Calculated properties

Calculations on a surface Ge atom (bonded to 4 Ge, and to W of the adsorbate; 1.9 Å below the adsorbate-free surface's top heavy atom) beside the adsorbed product of the step WF5* → WF4* + F* (earlier: WF6 dissociates at its bond to F) on clean Ge(100)-p(2×2) with buckled dimers (areal coverage of 0.78 per square nanometer) with r²SCAN ΔSCF on r²SCAN+rVV10 geometries (remark: its lab check passed, but had no case like this; a 3p hole stands in for the 3d one; the product may have lower forms) yield an initial-state contribution to the Ge 3d5/2 core-level shift relative to the substrate peak of -0.21 eV.